First-principles data

With r2SCAN molecular dynamics, we obtain for the recoil ejection of N from the surface of pristine Mo(110) after an uptake of 7.2 N atoms nm⁻² (0.84 nm² slab at 0 K, outermost N with 3 bonds to substrate Mo, launched at 6.784 eV along the outward normal, single run) an atomic-sphere magnetic moment of the N at t = 5.86 fs of 0.00 Bohr magnetons, an atomic-sphere magnetic moment of the N at t = 13.96 fs of 1.14 Bohr magnetons, an atomic-sphere magnetic moment of the N at t = 27.21 fs of 1.65 Bohr magnetons, an atomic-sphere magnetic moment of the N at t = 44.06 fs of 1.82 Bohr magnetons and an atomic-sphere magnetic moment of the N at t = 69.32 fs of 1.90 Bohr magnetons.